Nb3Co2Au3 in Pmma by r2SCAN → volume 15.9 Å³/atom
BaSrZrTiN4 in P4mm by r2SCAN → shear elastic modulus 51 GPa, modulus of elasticity in tension 134 GPa
Zn5S3F4 in P-4m2 by r²SCAN+rVV10 → hydrogenic donor ionization energy E_D 74.1 meV, hydrogenic donor radius 12.5 Å, static dielectric constant for point-charge screening 7.8
ZnBePN3 in Cc by DD-r²SCANH with spin-orbit coupling → calculated band-gap energy 6.41 eV
As2 O7 Si2 in P-1 by r²SCAN+rVV10 → B_0 9 GPa
Os1 Pt3 Si2(113) slab in P-4m2 by r2SCAN → E_surf 2.02 J/m^2
Br5 Ca1 S3 Sb3(001) slab in Pm by r²SCAN+rVV10 (remark: may be polar) → E_surf 0.28 J/m^2
Ge1 Ni2 Zn3 in Fd-3m by r2SCAN → volume 13.0 Å³/atom
Sb4TeSe5 in P21/c by r²SCAN+rVV10 → heat of formation -0.23 eV per atom
La9Ta2PoO21 in P1 by r2SCAN → high-frequency dielectric constant ε_∞ (r2SCAN) 4.52
Nb2 O6 Pb1 in C2/c by r²SCAN+rVV10 → density 6.94 g/cm3, energy above the convex hull of competing phases -25 meV per atom, E_coh 6.40 eV per atom [lab value: Nb2 O6 Pb1 (phase not stated): density 6.6 g/cm³ (298 K)]
Po1 S1 in Cccm by r²SCAN+rVV10 → heat of formation 0.01 eV per atom
Co1 Sb2 Sc3 in Pnma by r2SCAN → heat of formation -0.81 eV per atom
Ge1 Li2 Mg2 Te1 in R-3m by r²SCAN+rVV10 → density 3.31 g/cm3, energy above the convex hull of competing phases 58 meV per atom, E_coh 2.95 eV per atom
Ga1 Na1 O4 Si1 in R3 by HSE06 → calculated band-gap energy 5.92 eV
Ba6 Bi2 Ni1(131) slab in Amm2 by r2SCAN → E_surf 0.33 J/m^2